At the r2SCAN level, LaO4Pt (P-1) shows a density of states within about 0.4 eV of the Fermi level of 0.542 states/eV per atom.

According to r2SCAN, Nb substituting for Cu in LaCuO3 (R-3c) (1 in 8) (remark: doubtful: a missing or small moment may come from starting with too little spin, or none) has a density of states within about 0.4 eV of the Fermi level of 0.253 states/eV per atom.